First-principles data

magnesium cobalt gallium boride (Mg$_2$Co$_5$GaB$_2$) [P4/mbm, #127]; DFT-r2SCAN; formation energy: -0.18 eV/atom
C$_{13}$H$_{17}$BO$_3$ [P$\bar{1}$, #2]; r²SCAN+rVV10 shifted to the HSE06 gap; refractive index at long wavelengths: 1.65; electronic permittivity: 2.73; refractive index at 589 nm: 1.68; birefringence at long wavelengths: 0.289; birefringence at 589 nm: 0.331; Abbe number: 28
calcium manganese copper germanide (Ca$_2$MnCu$_3$Ge$_4$) [P$\bar{4}$m2, #115]; r²SCAN+SOC; magnetic anisotropy constant: -0.13 MJ/m³; magnetic anisotropy energy: -0.14 meV per magnetic atom; spin magnetisation: 0.22 T
trigonal kalsilite (KAlSiO$_4$); DFT-r2SCAN; mean Bader charge (K): 0.88 e; mean Bader charge (Al): 2.58 e; mean Bader charge (Si): 3.34 e; mean Bader charge (O): -1.70 e
BaMg5As4 [P-3m1]; DFT-r2SCAN; r2SCAN gap without the coupling: 1.16 eV
Ba2Ag3Al [Fmmm]; DFT-r2SCAN; electrons per atom (filled shells, Ba 5p): 6.0; band centre from the Fermi level (filled shells, Ba 5p): -14.05 eV; electrons per atom (filled shells, Ag 4d): 9.9; band centre from the Fermi level (filled shells, Ag 4d): -4.96 eV; electrons per atom (filled shells, Al 3p): 2.8; band centre from the Fermi level (filled shells, Al 3p): -1.63 eV
C5H5N9 [P-1]; DFT-HSE06; computed least direct gap: 3.78 eV; computed band gap with spin-orbit coupling: 3.75 eV
LaScNi2Si4 [Amm2]; DFT-r2SCAN; reflectance (450 nm): 47 %; reflectance (550 nm): 50 %; reflectance (633 nm): 51 %; reflectance (650 nm): 51 %
C22H20Mn2N4O12P2 [P-1]; r²SCAN+rVV10; largest spin moment within a sphere: 4.11 μB
CsKMn2Br6 [C2/c]; r²SCAN+U+rVV10; computed least direct gap: 4.29 eV
Mg$_2$Co$_3$Ga intermetallic [R$\bar{3}$m, #166]; DFT-r2SCAN; site moments (Mg): -0.08 μB; site moments (Co): 1.63 μB
lanthanum rhodium gold nitride (La$_8$Rh$_3$Au$_3$N) [R$\bar{3}$m, #166]; DFT-r2SCAN; shear modulus: 19.6 GPa; Young's modulus: 53.0 GPa; Poisson ratio: 0.35; density: 7.85 g/cm³; hydrostatic bulk modulus: 60.2 GPa; universal anisotropy index: 0.30
half-Heusler YbPdBi; r²SCAN+rVV10; plasma frequency: 2.46 eV; rms Fermi velocity: 1.34 ×10⁵ m/s; resistivity times mean free path: 20.3 ×10⁻¹⁶ Ω m²
Ag5Zn [R-3c]; DFT-r2SCAN; states at the Fermi level per eV per atom of its element (Ag 4d): 0.038; states at the Fermi level per eV per atom of its element (Zn 3d): 0.004
magnesium chromium fluoride (MgCr$_2$F$_{12}$) [P$\bar{1}$, #2]; DFT-HSE06; computed least direct gap: 2.83 eV
La2MnScS6 [P21/c]; DFT-r2SCAN; energy above hull: 28 meV/atom; cohesive energy: 5.32 eV/atom; density: 4.31 g/cm³
YSc$_2$Pt$_2$In$_3$ intermetallic [Amm2, #38]; DFT-r2SCAN (remark: metallic, and in good metals electrons carry most of the heat); bulk over shear modulus: 2.30; longitudinal sound speed: 4.14 km/s; transverse sound speed: 2.17 km/s; mean sound speed: 2.43 km/s; Debye temperature: 261 K; minimum lattice thermal conductivity: 0.61 W/(m K)
tantalum iron silicide (Ta$_4$Fe$_7$Si$_6$) [Im$\bar{3}$m, #229]; DFT-r2SCAN; electrons per atom (filled shells, Ta 5d): 4.1; band centre from the Fermi level (filled shells, Ta 5d): -3.56 eV; electrons per atom (filled shells, Fe 3d): 7.0; band centre from the Fermi level (filled shells, Fe 3d): -2.41 eV; electrons per atom (filled shells, Si 3p): 3.0; band centre from the Fermi level (filled shells, Si 3p): -4.55 eV
ThGa2 [P6/mmm]; DFT-r2SCAN; electrons per atom (filled shells, Th 6d): 2.8; band centre from the Fermi level (filled shells, Th 6d): -2.37 eV; electrons per atom (filled shells, Th 5f): 0.4; band centre from the Fermi level (filled shells, Th 5f): -1.84 eV; electrons per atom (filled shells, Ga 4s): 0.9; band centre from the Fermi level (filled shells, Ga 4s): -7.49 eV
Nb3Ni2 [I4/mmm]; DFT-r2SCAN; interband ε2 (0.5 eV): 101; interband ε2 (0.75 eV): 61; interband ε2 (1 eV): 41; interband ε2 (1.25 eV): 29; interband ε2 (1.5 eV): 26; interband ε2 (2 eV): 29
Sn$_4$PoSe$_3$ [Pm, #6]; r²SCAN+rVV10; mean Bader basin volume (Sn): 25.7 Å³; mean Bader basin volume (Po): 37.2 Å³; mean Bader basin volume (Se): 31.4 Å³
Pa2ClF8 [C2/m]; DFT-r2SCAN; volume: 20.4 Å³/atom
YAu$_8$Al$_4$ intermetallic [I4/mmm, #139]; DFT-r2SCAN; bulk modulus: 116 GPa
La$_3$YbO$_4$Se$_3$ [Amm2, #38]; r²SCAN shifted to the HSE06 gap; computed onset above band gap: 0.02 eV; onset of direct absorption at 10 per μm: 1.83 eV; direct absorption at 589 nm: 29 per μm; efficiency of an ideal solar cell 0.5 μm thick by direct absorption: 26.7 %